Computed values

## InSb3 (space group No. 129)
r²SCAN+rVV10 results
mean Bader basin volume V_Bader of In: 24.3 Å³
mean Bader basin volume V_Bader of Sb: 31.1 Å³

## Rb2Ca2BiP (space group No. 99)
r²SCAN+rVV10 results
mean Bader basin volume V_Bader of Rb: 33.9 Å³
mean Bader basin volume V_Bader of Ca: 16.3 Å³
mean Bader basin volume V_Bader of Bi: 66.3 Å³
mean Bader basin volume V_Bader of P: 55.0 Å³

## Cu2NiIrO6 (space group No. 1)
r²SCAN+U results
mean Bader basin volume V_Bader of Cu: 8.8 Å³
mean Bader basin volume V_Bader of Ni: 8.7 Å³
mean Bader basin volume V_Bader of Ir: 10.7 Å³
mean Bader basin volume V_Bader of O: 10.9 Å³

## ScPTe (space group No. 59)
r²SCAN+rVV10 results
mean Bader basin volume V_Bader of Sc: 10.9 Å³
mean Bader basin volume V_Bader of P: 19.4 Å³
mean Bader basin volume V_Bader of Te: 37.3 Å³